Formula & Symmetry & Functional & Remark & Result \\
\hline
NbCu$_{2}$Au$_{15}$In$_{2}$(112) surface & C2/m & r2SCAN meta-GGA & - & specific surface energy 1.00 J/m2 \\
Ti$_{2}$AgC(001) surface & Pmmn & r2SCAN meta-GGA & on (001), O next to Ti, H to Ag and Ti & dissociation barrier of adsorbed H$_{2}$O (r2SCAN) 0.41 eV; transition-state (TS) energy for H$_{2}$O splitting at the r2SCAN level -0.02 eV \\
ordered Ge$_{0.5}$Si$_{0.5}$(11-21) surface & P-3m1 & r2SCAN meta-GGA & - & specific surface energy 1.32 J/m2 \\
CsC$_{6}$O$_{3}$NH$_{4}$ & P2$_{1}$/c & r2SCAN meta-GGA & - & ε$_{STH}$ − ε$_{VBM}$ 1.72 eV; E$_{ST}$ (hole) 0.57 eV \\
ZnBe$_{4}$Se$_{5}$ & Cmc2$_{1}$ & r²SCAN+rVV10 & - & cell volume per atom 18.1 Å³ per atom \\
Ca16PtS15 & Im-3m & r2SCAN meta-GGA & - & magnetic moment per atom 0.00 μB/atom \\
ScNb$_{2}$Tc$_{2}$(105) surface & I4/mmm & r2SCAN meta-GGA & - & specific surface energy 2.43 J/m2 \\
Co8Ge & Pmmn & r2SCAN meta-GGA & - & cell volume per atom 11.2 Å³ per atom \\
NdRuSiF & P4/nmm & r2SCAN meta-GGA & - & ΔE$_{f}$ -2.02 eV per atom \\
ScGaS$_{3}$ & Pnma & r²SCAN+rVV10 & - & magnetic moment per atom 0.00 μB/atom \\
NbIrSi & F-43m & r2SCAN meta-GGA & - & density ρ 10.03 g/cm³; energy relative to competing phases 91 meV/atom; cohesive energy E$_{c}$ 6.92 eV per atom \\
K$_{2}$CaSnO$_{4}$ & Pbcm & r²SCAN+rVV10 & - & ΔE$_{f}$ -2.24 eV per atom \\